First-principles data

Task: estimate the r2SCAN meta-GGA result for MgZrCo$_2$ (#225) (+3% (110) biaxial strain) (remark: doubtful).
Answer: strain energy E$_s$ 20.36 meV per atom

Q: What does PET-MAD-S 1.6 (machine-learned potential) give for Zr$_6$RuRh (#139) (-1.2% (001) biaxial strain)?
A: The strain energy E$_s$ is 2.337 meV per atom and the ⟨σ$_∥$⟩ (tension positive) is -1.439 GPa.